DFT results

Compound, Symmetry, Functional, Remark, Formation enthalpy [eV atom⁻¹], observed
Al2S2SeTeZn, "P1, no. 1", SevenNet-l3i5 (machine-learned potential), -, -0.82, -
MoNbSe8Ti2, "Cm, no. 8", r²SCAN, doubtful: it includes the strain energy of another functional's geometry, -0.97, -
strontium fluorotitanate (SrTiF6), "R-3m, no. 166", r²SCAN, doubtful: it includes the strain energy of another functional's geometry, -3.94, -
Si2VZr2, "P4/mbm, no. 127", SCAN+rVV10, -, -0.80, -
Pb4SeTe4Zn, "Imm2, no. 44", r²SCAN, -, -0.32, -
Ru3Ta, "Pmm2, no. 25", RPA@r2SCAN, -, -0.12, -
Fe5Pt3, "I-4m2, no. 119", GGA-PBEsol, -, -0.11, -
Au2GeS2Se2Zn, "Fmm2, no. 42", SevenNet-l3i5 (machine-learned potential), -, -0.18, -
Co2Si, P63/mmc, r²SCAN, -, -0.23, Co2Si (Pnma): formation enthalpy = -115 kJ/mol (298 K)
CaH5Ti, "Imma, no. 74", r2SCAN+D3(BJ), -, -0.26, -
PbCd3S4, Pm, HSE06, -, -0.62, -
Au2CdGeSe2Te2, Fmm2, LDA, doubtful: it includes the strain energy of another functional's geometry, 0.08, -